When Si at an interstitial site in Al$_{8}$SbAs$_{7}$ (F$\bar{4}$3m) (alloy with an ordered atomic arrangement) is calculated with r2SCAN, the nearest-neighbor Si-Al distance (charge state +2) is 2.62 Å, the nearest-neighbor Si-Al distance (charge state +1) is 2.47 Å and the nearest-neighbor Si-As distance (charge state 0) is 2.51 Å.
When a Ga atom (bonded to 4 O at 1.84 to 1.90 Å; 2.0 Å from the defect's centre; 1.8 Å into the amorphous InGa3Zn2O8 from the interface) at C on O's site with added H (charge +7; 2.9 Å into the amorphous InGa3Zn2O8 from the interface) in a stack of amorphous HfO2 on amorphous InGa3Zn2O8 is calculated with PBEsol ΔSCF on HSE06 geometries (remark: atoms' shifts narrowly missed their lab check; one small model of the interface; includes a wider rearrangement of the stack; an unsure alignment; atoms move off their sites), the Ga 2p CLS vs. the same atom with the defect absent is 1.46 eV, the initial-state term of ΔE$_{B}$(Ga 2p) relative to the same atom in the defect-free model is 1.33 eV and the final-state contribution to the Ga 2p core-level shift relative to the same atom without the defect is 0.13 eV.
We ran rev-vdW-DF2 on an ordered monolayer of the phosphonic acid C18H39O3P (R-PO(OH)2 → RPO3H* + ½ H2, R = octadecyl) on Pt(111) (clean surface) (molecular coverage 4.28 nm⁻², 2 per periodic cell) (remark: this kind of calculation missed its lab check; such tilts were far too large) and found that its mean tilt angle θ of the tails relative to the surface normal is 40 degrees.
We ran HSE06 on r²SCAN+rVV10 geometries on layered hexagonal (held flat) ZnO with Li on 8.33% of the cation sites and compensating vacancies on 4.17% of the O sites (stress-free, one quasi-random Zn44Li4O46 cell) (remark: this method missed its lab check) and found that its computed bandgap energy (counting any defect levels) is 2.3 eV.
We ran HSE06 on r²SCAN geometries on GaSb (F-43m) with Se on 6.25% of the Sb sites (1.1×10²¹ cm⁻³) (periodic array of neutral dopants, at the undoped r2SCAN+rVV10 lattice, no spin-orbit coupling) (remark: this method missed its lab check; the Fermi level is uncertain; the sampled k-points may miss some valleys) and found that its E$_{F}$ − E$_{VBM}$ is 1.359 eV and its optical band gap widening is 0.570 eV.
We ran r2SCAN on Ba incorporated on the Hf sublattice in HfZrO$_{4}$ (P$\bar{1}$) (alloy with an ordered atomic arrangement) and found that its nearest-neighbor Ba-O distance (charge state 0) is 2.37 Å, its Ba dopant offset from the lattice site at q = 0 is 0.65 Å, its nearest-neighbor Ba-O distance (charge state -1) is 2.37 Å, its Ba dopant offset from the lattice site at q = -1 is 0.39 Å, its nearest-neighbor Ba-O distance (charge state -2) is 2.33 Å and its Ba dopant offset from the lattice site at q = -2 is 0.24 Å.
When an O atom (neighbours Ga at 1.93 Å (which has 5 O), Zn at 2.00 Å (5 O), Zn at 2.01 Å (4 O), Zn at 2.06 Å (4 O)) in amorphous Ga-Zn-O with Ga:Zn = 1:1 (defect-free quenched configuration #2, spectral broadening 1 eV, measured ZnO peak used as the energy calibration standard) is calculated with r²SCAN with half a core hole (remark: such values missed their lab check; a learned potential made the glass), the oxygen K-edge photoabsorption onset (defined by σ reaching 0.25 Mb) is 532.30 eV, the O K-edge XAS centroid (528–548 eV) is 539.21 eV, the E$_{peak}$ (O K-edge XAS, peak 1 of 2) is 537.2 eV and the absorption peak position E$_{peak}$ at the O K edge (peak 2 of 2) is 543.4 eV.
When the reaction acac* → CH3C(O)CHC(CH2)O* + H* on Al/Cu-terminated θ-CuAl2(101) (acac: acetylacetonate) is calculated with optB88-vdW//rev-vdW-DF2 (remark: not checked against measurements), the ΔE$_{rxn}$ (species adsorbed separately) is 0.16 eV.
When an O atom (bonded to 4 Zn; 3.73 Å from the defect) at an O vacancy holding one H (charge +1; as H on metal; the missing O was bonded to 2 Ga and 1 Zn; nearest metals Ga at 1.9 Å, Ga at 2.0 Å, Zn at 2.6 Å, Zn at 3.0 Å and Zn at 3.4 Å) in amorphous Ga-Zn oxide (Ga:Zn = 1:5) is calculated with HSE06 on r²SCAN geometries (remark: such values missed their lab check; a learned potential made the glass; the sign means little, as η is near 1), the oxygen-17 quadrupolar coupling C_Q is 2.69 MHz.
When Rh(EtCp)(CO)2 adsorbed on Rh(111) precovered with 10.2 O per nm² (1.57 nm² cell) is calculated with rev-vdW-DF2 (remark: this method missed its lab check on clean surfaces), the energy of adsorption (negative = exothermic) is -2.43 eV.
We ran RPBE on r²SCAN geometries on one impact of a neutral 25 eV Ar atom on bare Si(111), with adatoms and rest atoms (2×2) (incident along the surface normal, on a trajectory passing 1.28 Å from the Si atom 1.3 Å below the top and 1.35 Å from the Si atom 1.8 Å below the top, substrate at 0 K) (remark: not checked against measurements; not converged with the k-mesh; one trajectory, not a mean) and found that its net energy change of the relaxed slab plus any departed species at rest, relative to the pristine slab and the free projectile is 4.44 eV.
We ran ωB97M-V//ωB97X-D3(BJ) on gaseous V(SiH3)3 (name: tris(silyl)vanadium) and found that its proportion of V 3d character in the extra electron's orbital at the rearranged anion geometry is 73 %, its proportion of Si 3p character in the extra electron's orbital at the rearranged anion geometry is 15 %, its proportion of H 1s character in the extra electron's orbital at the rearranged anion geometry is 5 %, its proportion of Si 3s character in the extra electron's orbital at the rearranged anion geometry is 4 % and its r$_{rms}$ of the excess-electron orbital (rearranged anion) is 1.6 Å.
We ran r²SCAN+rVV10 on an isolated Rh adatom on single-layer MoSe$_{2}$ (remark: this method missed its lab check on metal adatoms) and found that its adsorption energy relative to the free atom (negative = bound) is -2.687 eV.
We ran LAK on r²SCAN geometries on a Zn atom (bonded to 4 O; to 5 O without the defect; 1.73 Å from the defect) at an O vacancy with one H 4.0 Å away (charge -1; as H on metal; the missing O was bonded to 2 In and 1 Ga; the metals nearest to the vacant site are Zn at 1.7 Å, In at 2.0 Å, In at 2.5 Å, Zn at 3.0 Å and Ga at 3.5 Å) in InGaZnO$_{4}$ quenched into the amorphous state at 270 K ps⁻¹ (remark: such values missed their lab check; a learned potential made the glass; it may ionize in a larger cell; metals trap two of the electrons, and in HSE06 such forms are almost never as stable as charge +1) and found that its C_Q(⁶⁷Zn) is -20.7 MHz.
When a substitutional Li atom in cubic diamond (C) (total spin moment of 3 μB in the 0 charge state and 2 μB in the -1 charge state) is calculated with HSE06 (remark: the spin is unsure; such values missed their lab check), the full width at half maximum of the emission band at 0 K for electron capture at charge 0 is 0.30 eV and the emission linewidth at 0 K for hole capture by the -1 charge state is 0.30 eV.
We ran optB88-vdW//rev-vdW-DF2 on the reaction Mo(CH2CHCHCH2)3(g) + 2 (CH3)3CNH2(g) → Mo(s) + 2 CH3C(CH2)CH3(g) + 4 CH3CHCH2(g) + N2(g) (remark: this method missed its lab check, putting depositions too far uphill) and found that its electronic reaction energy ΔE$_{r}$ is 0.30 eV, its Gibbs reaction energy at 200 °C, all gases at 1 bar each is -3.71 eV, its Gibbs reaction energy at 300 °C, all gases at 1 bar each is -4.47 eV and its Gibbs reaction energy at 400 °C, all gases at 1 bar each is -5.22 eV.
We ran ωB97M-V/SMD//B3LYP-D4 on the aqueous oxidation of the Si-H bond of Si(SiH3)F2-H (a cluster model of silicon) by H2SO5 (3 further explicit waters, etchant at 1 mol/L, its parts already together, multistep oxidation) (remark: this method missed its lab check) and found that its electronic energy of the entrance-channel complex relative to the separated-reactant asymptote is -31.3 kJ/mol, its electronic energy of TS1 (Si–O bond formation and H transfer) relative to the separated reactants is 4.3 kJ/mol, its ΔE$_{el}$(separated reactants → intermediate adduct) is 4.5 kJ/mol, its ΔE(TS2) relative to separated reactants, H-O formation with Si-H and O-O cleavage and H transfer is 42.1 kJ/mol and its electronic energy of the product complex relative to the isolated reactants is -503.6 kJ/mol.
When the reaction CH3CH2CH2* → CH3CHCH2* + H* on Al-terminated NiAl(100) is calculated with optB88-vdW//rev-vdW-DF2 (remark: not checked against measurements), the ΔE$_{rxn}$ (species adsorbed separately) is -0.43 eV.
We ran r²SCAN+rVV10 on tetragonal (P42/nmc) Hf$_{0.5}$Zr$_{0.5}$O$_{2}$:Na with Na at a cation-site fraction of 6.25% and compensating V_O at an O-site fraction of 4.69% (cell and ions relaxed to zero stress, single Hf$_{15}$Zr$_{15}$Na$_{2}$O$_{61}$ SQS cell) (remark: the tetragonal cell is distorted, and is tetragonal only on average) and found that its effective coordination number (ECN) of O is 3.4 and its average bond length of O is 2.145 Å.
We ran HSE06 ΔSCF on r²SCAN+rVV10 geometries on a Cl atom (bonded to Si, and to Mg of the surface; Cl-Si 2.11 Å, Cl-surface Mg 2.75 Å) of intact adsorbed SiHCl3 on bare MgO(100) surface (θ = 0.71 nm⁻²) (remark: its lab check passed, but had no case like this; a bond of the surface opens) and found that its binding energy E$_{b}$ of the chlorine 2p3/2 level with respect to the vacuum level of the surface without adsorbates (calibrated to one measured line) is 204.15 eV.
When a Ga atom (with a share of the trapped electrons; neighbours O at 1.86, 1.95 and 2.01 Å; nearest metal Zn at 2.42 Å; 1.7 Å from the defect) at an O vacancy with one H 2.3 Å away (charge -1; as H on metal; the missing O was bonded to 2 Ga and 1 Zn; the metals nearest to the vacant site are Zn at 1.2 Å, Ga at 1.7 Å, Ga at 2.5 Å, Ga at 3.0 Å and Ga at 3.1 Å) in amorphous Ga-Zn-O with Ga:Zn = 2:1 is calculated with r2SCAN (remark: a learned potential made the glass; metals trap two of the electrons), the sphere-projected s population difference for the same atom (defective minus defect-free) is 0.14.
When Ni/Cu(110) (single adatom, 3% biaxial compression) is calculated with r²SCAN+rVV10 (remark: this method missed its lab check on metal adatoms), the adsorption energy relative to the free atom (negative = bound) is -3.805 eV.
When the reaction Mo(C6H6)2* → Mo(C6H6)* + C6H6* on Si-terminated tetragonal MoSi2(112) precovered with 1.2 C6H6 per nm² (1.65 nm² of surface per periodic cell) is calculated with harmonic transition-state theory on r²SCAN+rVV10//rev-vdW-DF2 (remark: the same calculation in rev-vdW-DF2 missed its lab check on clean surfaces' barriers; an adsorbed state may be short-lived; the path may rise further; only an estimate, as no saddle converged; may be too fast, as any rise to the separated fragments isn't counted), the log10 k$_{fwd}$ (s⁻¹) at 200 °C is 11.8, the log10 k$_{fwd}$ (s⁻¹) at 300 °C is 11.8 and the log10 k$_{fwd}$ (s⁻¹) at 400 °C is 11.8.
We ran HSE06 on As incorporated on the O sublattice in wurtzite ZnO (P6$_{3}$mc) (μ$_{tot}$(q = +2) = 1 μB, μ$_{tot}$(q = +1) = 2 μB, q = +2 in a metastable atomic configuration) (remark: one charge is never the lowest (negative U); a lower electronic state was found; such values missed their lab check) and found that its full width at half maximum of the emission band at 0 K for electron capture at charge +2 is 0.36 eV.
When an O atom (bonded to 1 In and 2 Ga; 2.40 Å from the defect) at interstitial H (charge -1; as H on metal; nearest metals In at 1.7 Å, Ga at 2.6 Å, In at 2.7 Å, Ga at 2.8 Å and Zn at 2.8 Å) in amorphous In-Ga-Zn oxide (In:Ga:Zn = 1:4:1) is calculated with r2SCAN (remark: not checked against measurements; a learned potential made the glass; usually not the lowest form at this charge; without the cell's charged background, about 0.2 eV higher per unit of positive charge; with the core hole its sign may differ), the O 1s BE shift (initial state only) vs. mean O BE of the defect-free film is 0.02 eV and the initial-state O 1s core-level binding energy shift relative to the same atom in the defect-free structure is -0.18 eV.
When the C-As pair (C$_{\mathrm{i}}$–As$_{\mathrm{Si}}$) in 4H-SiC (4H polytype, charge 0, Cs symmetry, atom: the defect's C, with 1 C, 1 As and 3 Si as neighbours) is calculated with r2SCAN, the single-atom spring constant k$_{max}$ along the stiffest direction with all other atoms clamped is 60.2 eV/Å², the on-site force constant along the intermediate principal axis (all other atoms fixed) is 27.7 eV/Å² and the self-force constant along the softest principal axis with the rest of the lattice frozen is 5.38 eV/Å².
When Ru(acac)3 adsorbed on Ru(10-15) precovered with 4.1 CH3 per nm² (1.69 nm² cell, acac: acetylacetonate) is calculated with rev-vdW-DF2, the nearest-neighbour distance from adsorbate Ru to surface Ru is 2.59 Å, the minimum adsorbate–surface O–Ru distance is 1.99 Å, the minimum adsorbate–surface C–Ru distance is 2.23 Å, the d$_{max}$(C-C) within the adsorbate is 1.52 Å, the longest ruthenium-oxygen bond length in the adsorbate is 2.10 Å and the longest carbon-oxygen bond length in the adsorbate is 1.36 Å.
We ran r2SCAN on Nb diffusing by the vacancy mechanism in Ti$_{2}$CN (I4$_{1}$/amd) (ordered alloy, substitutional on the Ti site, paired with a Ti vacancy) and found that its Bader atomic charge of niobium in the transition-state configuration is 1.97 e, its magnetic moment of Nb at the transition state is 0 μB, its relaxation volume at the saddle point is 6.2 Å3, its shortest Nb–N separation in the transition-state geometry is 1.92 Å and its shortest Nb–C separation in the transition-state geometry is 2.31 Å.
We ran r²SCAN+rVV10 on a bilayer of H-WSeTe (Se-W-Te from the bottom) in AbA BcB stacking (sites labeled bottom to top, uppercase for anions and lowercase for cations) (remark: not checked against measurements) and found that its electrostatic potential offset between vacuum plateaus (top minus bottom) is 1344.0 mV and its areal density of electrons transferred from the bottom to the top layer is 4.93 ×10¹² cm⁻².
When an O atom (bonded to 2 In and 2 Ga; 3.79 Å from the defect) at interstitial H (charge -1; as a hydroxyl; nearest metals Ga at 2.4 Å, In at 2.6 Å, Ga at 2.8 Å, In at 3.0 Å and In at 3.1 Å) in amorphous In-Ga oxide (In:Ga = 2:1) is calculated with HSE06 on r²SCAN geometries (remark: such values missed their lab check; a learned potential made the glass; metals trap two of the electrons, and in HSE06 such forms are almost never as stable as charge +1), the oxygen-17 quadrupolar coupling C_Q is 3.96 MHz.
When W_i in a-SiN:H ([H] = 20 at.%) (ground-state site in each structural model, averaged over models) is calculated with PBEsol on r²SCAN geometries (remark: not checked against measurements; the glass is a bond-switching model), the donor level (0/+) above E$_{v}$ is 1.42 eV.
When an adatom of Au on free-standing monolayer MoSi2N4 is calculated with HSE06 (remark: a charge is only barely stable; such values missed their lab check), the donor level (0/+) above E$_{v}$ is 0.11 eV, the donor level (0/+) below E$_{c}$ is 2.17 eV and the Fermi-level position of the +1/0 charge-state transition, with the vacuum level as zero is -5.68 eV.